isolated V atom adsorbed on the basal plane of single-layer 1T-ZrS2 by r2SCAN+rVV10 (remark: may depend on the cell and k-mesh) → dTS(ad–S), shortest, lowest-barrier hop 2.29 Å, vertical distance above the clean surface's outermost atom at the saddle of the minimum-barrier hop 1.01 Å, Bader charge at the transition state for the most favourable hop 1.11 e, absolute Hirshfeld spin moment of the adatom at the saddle point of the easiest hop 3.02 μB
isolated Al atom adsorbed on the basal plane of single-layer 1T-SnS2 by r2SCAN+rVV10 (remark: may depend on the cell and k-mesh) → nearest-neighbour distance to S at the preferred adsorption site 2.25 Å, adsorption height at the most stable site, measured from the clean surface's topmost atom -0.05 Å, net atomic charge from Bader analysis at the most stable site 2.27 e, absolute value of the Hirshfeld-projected spin moment on the adatom, most stable site 0.00 μB
a single Sb adatom on monolayer 1T-PtS2 by r2SCAN+rVV10 (remark: functionals disagree on its spin) → dTS(ad–S), shortest, lowest-barrier hop 2.83 Å, vertical distance above the clean surface's outermost atom at the saddle of the minimum-barrier hop 2.13 Å, Bader charge at the transition state for the most favourable hop 0.43 e, absolute Hirshfeld spin moment of the adatom at the saddle point of the easiest hop 1.70 μB